{"compound": "C diffusion along the coincidence interface of Rh(111) with Si-terminated 3C-SiC(111)", "system": "matched at 4:3 surface cells, rotated by 30°, SiC strained by 0.7% and 0.7%", "method": "DFT-r2SCAN", "remark": "this method missed its lab check; an idealized interface", "C interstitial migration barrier along [-101] [eV]": 1.38, "C interstitial migration barrier along [1-21] [eV]": 1.38}
{"compound": "diffusion of carbon atoms through the body-centred cubic niobium lattice", "method": "DFT-PBEsol", "remark": "the same calculation in r2SCAN missed its lab check", "migration barrier of the interstitial C [eV]": 1.44}
{"compound": "C lattice diffusion in face-centred cubic Rh", "method": "RPBE", "remark": "the same calculation in r2SCAN missed its lab check", "migration barrier of the interstitial C [eV]": 1.54}